DFT results

When the (112) surface of BaSc2Ga2 (I4/mmm) is calculated with DFT (PBE), the electron work function is 3.25 eV.